Calculated properties

crystal, theory, remark, dielectric layer mass density [g cm⁻³], optical dielectric constant of the insulator
4H-SiC covered by amorphous Y0.6Mg0.4O1.3, r2SCAN, a learned potential made the glass, 4.357, 3.510
GaN covered by amorphous AlYO3, r2SCAN, a learned potential made the glass, 4.063, 3.221
GaN covered by amorphous Lu0.8Sc0.2O1.5, r2SCAN, a learned potential made the glass, 8.236, 3.733
InGaSb2 covered by amorphous ZrO1.45N0.36, r2SCAN, a learned potential made the glass; this method failed its lab check, 5.311, 5.245
amorphous Si1O1.22N0.52 on GaN, r2SCAN, a learned potential made the glass, 2.412, 2.592
GaAs covered by amorphous ScYO3, r2SCAN, a learned potential made the glass; this method failed its lab check, 4.396, 3.976
Si3Ge covered by amorphous Si0.9Al0.1O1.42N0.35, r2SCAN, a learned potential made the glass; this method failed its lab check, 2.387, 2.466
amorphous Hf0.9Ti0.1O2 on SiGe, r2SCAN, a learned potential made the glass; this method failed its lab check, 8.658, 4.245